Simulation summary

crystal	system	method	remark	ΔEB(O 1s, initial state) with respect to the pristine-film O average [eV]	O 1s BE shift (initial state only, same atom, defective minus pristine) [eV]
amorphous ternary oxide containing indium and zinc in a mole ratio of 1 to 3	O atom (bonded to 3 Zn; 2.98 Å from the defect) at an O vacancy (charge 0; the missing O was bonded to 4 Zn; nearest metals Zn at 1.5 Å, Zn at 1.9 Å, Zn at 2.2 Å, Zn at 2.3 Å and Zn at 3.3 Å)	DFT (r2SCAN)	not checked against measurements; a learned potential made the glass; includes a lasting rearrangement of the glass; with the core hole its sign may differ	-0.72	-0.22
amorphous Ga2O3	O atom (bonded to 3 Ga; 3.27 Å from the defect) at interstitial H (charge +1; as a hydroxyl; nearest metals Ga at 2.4 Å, Ga at 2.4 Å, Ga at 2.7 Å, Ga at 2.7 Å and Ga at 2.7 Å)	DFT (r2SCAN)	not checked against measurements; a learned potential made the glass; without the cell's charged background, about 0.2 eV higher per unit of positive charge; with the core hole its sign may differ	0.27	0.16
amorphous In-Ga-Zn oxide (In:Ga:Zn = 1:1:2)	O atom (bonded to 1 In and 3 Zn; 2.90 Å from the defect) at an O vacancy (charge 0; the missing O was bonded to 1 Ga and 3 Zn; nearest metals Ga at 1.4 Å, Zn at 1.7 Å, Zn at 2.0 Å, Zn at 2.2 Å and In at 2.9 Å)	DFT (r2SCAN)	not checked against measurements; a learned potential made the glass; with the core hole its sign may differ	-0.23	0.14
InGaZnO4 in the amorphous phase	O atom (bonded to 1 Ga and 2 Zn; 3.64 Å from the defect) at interstitial H (charge +1; as a hydroxyl; nearest metals In at 2.5 Å, Ga at 2.5 Å, Zn at 2.5 Å, In at 2.5 Å and In at 3.0 Å)	DFT (r2SCAN)	not checked against measurements; a learned potential made the glass; without the cell's charged background, about 0.2 eV higher per unit of positive charge; with the core hole its sign may differ	0.48	0.12
In2O3 in the amorphous phase	O atom (bonded to 4 In; 3.93 Å from the defect) at interstitial H (charge -1; as H on metal; nearest metals In at 1.9 Å, In at 2.0 Å, In at 2.8 Å, In at 2.8 Å and In at 3.3 Å)	DFT (r2SCAN)	not checked against measurements; a learned potential made the glass; usually not the lowest form at this charge; without the cell's charged background, about 0.2 eV higher per unit of positive charge; with the core hole its sign may differ	0.12	0.00
amorphous In-Ga-Zn oxide (In:Ga:Zn = 1:2:1)	O atom (bonded to 2 In and 2 Zn; 3.22 Å from the defect) at an O vacancy holding two H (charge +2; as one H on metal and a hydroxyl; the missing O was bonded to 1 In, 2 Ga and 1 Zn; nearest metals Zn at 1.8 Å, In at 2.0 Å, Ga at 2.4 Å, Ga at 2.8 Å and Ga at 3.2 Å)	DFT (r2SCAN)	not checked against measurements; a learned potential made the glass; includes a lasting rearrangement of the glass; without the cell's charged background, about 0.2 eV higher per unit of positive charge; with the core hole its sign may differ	0.01	-0.02
amorphous phase of In-Ga-Zn-O with 2:1:1 cation stoichiometry	O atom (neighbours Ga at 1.82 Å (which has 4 O), In at 2.08 Å (5 O), In at 2.23 Å (6 O); 3.39 Å from the defect) at an O vacancy (charge 0; the missing O was bonded to 3 In and 1 Zn; nearest metals Zn at 1.7 Å, In at 1.8 Å, In at 2.2 Å, In at 2.6 Å and Zn at 3.5 Å)	DFT (r2SCAN)	not checked against measurements; a learned potential made the glass; with the core hole its sign may differ	0.06	0.19
amorphous ternary oxide containing indium and zinc in a mole ratio of 1 to 5	O atom (bonded to 4 Zn; 3.91 Å from the defect) at interstitial H (charge +1; as a hydroxyl; nearest metals Zn at 2.4 Å, Zn at 2.4 Å, Zn at 2.6 Å, Zn at 2.7 Å and Zn at 2.7 Å)	DFT (r2SCAN)	not checked against measurements; a learned potential made the glass; without the cell's charged background, about 0.2 eV higher per unit of positive charge; with the core hole its sign may differ	-0.42	0.14